At the PBE0-D3(BJ)//ωB97X-D3(BJ) level, the gas-phase dissociative ionization e⁻ + SiMe3(O2CH) → SiMe3 + O2CH⁺ (rearranged) + 2 e⁻ (remark: not checked against measurements) shows a thermochemical threshold energy at 0 K of 12.74 eV.
According to ωB97M-V/SMD//B3LYP-D4 with 12 explicit outer waters, the aqueous equilibrium [Cu(CH2N5)(H2O)5]⁺ + CH2N5⁻ ⇌ [Cu(CH2N5)2(H2O)3] + 2 H2O (ligand, in any protonation state: 5-aminotetrazolate) (remark: this method missed its lab check; the method's mean absolute error on like measurements is 1.8 log units; a structure keeps a stray imaginary mode) has a log10 of the binding constant at 25 °C of 3.3 and a standard Gibbs energy of reaction at 25 °C of -19.1 kJ/mol.
According to LDA, (Mg, Hf)-codoped w-GaN with Mg on 16.7% and Hf on 16.7% of cation sites (single-domain (0001) epitaxial film, +2% biaxial strain, alloy modeled by one Ga₃₂Mg₈Hf₈N₄₈ SQS) (remark: not checked against measurements) has an elastic constant C11 of 268 GPa, an elastic constant C12 of 117 GPa, an elastic constant C13 of 109 GPa, an elastic constant C33 of 203 GPa and an elastic constant C44 of 84 GPa.
According to B3LYP-D4/C-PCM, the second transition state in the aqueous cleavage of the Si-O bond of SiF3-OH by water (3 further explicit waters, in pure water, associative path; at this point: H transfer) has a Si-O distance (bond to the leaving group) of 1.659 Å and a magnitude of the imaginary frequency of 492 cm-1.
According to DD-PBE0 on HSE06 geometries, a native carbon interstitial in 4H-SiC (#186) (4H, q = -1, S = 1/2, approx. Cs point group) has a net spin on all the C atoms of 0.84 electrons and a net spin on all the Si atoms of 0.16 electrons.
According to HSE06-D3(BJ)//r²SCAN+rVV10 with a ωB97M-V cluster correction, the etch step (*Si)2(*SiH)Si(NH2) + HF(g) → (*Si)2SiF(NH2) + *SiH2 (HF breaking the Si-Si dimer bond) on Si(100)-2×1 with each dimer capped by one NH₂ and one H and all NH₂ aligned along one side of the row (periodic slab with a lateral area of 1.18 nm²) (remark: r2SCAN+rVV10 missed its lab check on barriers; a higher saddle may lie on the way) has an activation barrier (from the adsorbed state) of 1.88 eV, a transition-state energy (relative to the separated reactants) of 1.19 eV and a reverse barrier of 2.82 eV.
At the r²SCAN+rVV10 level, an m-ZrO₂ (110) slab in vacuum (P21/c, 8 cation layers) (with 5 adsorbed H₂O per face in a 39 Å² surface unit cell) (remark: not checked against measurements) shows a mean bond length in cation layer 1 (counted from the surface, mean of both faces) of 2.138 Å, a mean bond length in cation layer 2 (counted from the surface, mean of both faces) of 2.143 Å, a mean bond length in cation layer 3 (counted from the surface, mean of both faces) of 2.145 Å and a mean bond length in cation layer 4 (counted from the surface, mean of both faces) of 2.145 Å.
According to r²SCAN+rVV10, CH-for-S substitution in a free-standing octahedral (1T) HfS₂ monolayer (remark: depends on the cell's size; one charge is never the lowest in HSE06 (negative U); such values missed their lab check) has a transition level above valence band (0/-1) of 0.29 eV, a transition level below conduction band (0/-1) of 1.34 eV and a transition level relative to the vacuum level (0/-1) of -6.42 eV.
At the PBE0-D3(BJ)//ωB97X-D3(BJ) level, the gas-phase dissociative electron attachment e⁻ + CuCl(C2Me2) → Cu(C2Me2) + Cl⁻ (C2Me2: 2-butyne) (remark: not checked against measurements) shows a thermochemical threshold energy at 0 K of 1.48 eV.
According to PBE0-D3(BJ)/SMD//B3LYP-D4, the aqueous cleavage of the Si-Ge bond of SiH(GeH3)(OH)-GeH3 (a cluster model of SiGe) by HF (3 further explicit waters, etchant at 1 mol/L, associative path) (remark: this method missed its lab check; ωB97M-V's barriers for Ge and SiGe are far above those from measured etch rates) has a Gibbs energy barrier at 25 °C (largest rise from the reactants or any minimum reached first) of 70.9 kJ/mol and a log10 of the Eyring rate per bond in s⁻¹ (25 °C, 1 mol/L of etchant) of 0.4.
According to PBE0-D3(BJ)//ωB97X-D3(BJ), the gas-phase dissociation OSiMe3 → SiMe3 + O (parent molecule: trimethylsiloxyl radical) (remark: not checked against measurements) has a bond dissociation energy at 0 K of 4.84 eV.
According to PBEsol on rescaled r²SCAN geometries, a pair of substitutional Si and P atoms on the Cu sublattice of Cu (#225) (2.89 Å pair in a 108-site cell, parent sites 2.53 Å apart, 4 host atoms common to both first shells) (remark: the same calculation in r2SCAN missed its lab check on indium's pairs in Cu and Ag) has a binding energy (positive if they attract) of -0.207 eV.